amorphous InGaZnO4 (cooled at 270 K/ps), H atom (neighbours Zn at 1.59 Å (which has 3 O), In at 2.08 Å (5 O); nearest O at 2.71 and 2.75 Å) at an O vacancy holding two H (charge 0; as two H on metals; the missing O was bonded to 2 In and 2 Zn; nearest metals Zn at 1.8 Å, Zn at 2.0 Å, In at 2.2 Å, Ga at 3.4 Å and Ga at 3.5 Å) by r2SCAN meta-GGA (remark: such values missed their lab check, which had only other elements; a learned potential made the glass; includes a lasting rearrangement of the glass) -> ²H QCC (C_Q) 0.063 MHz, η (EFG) 0.23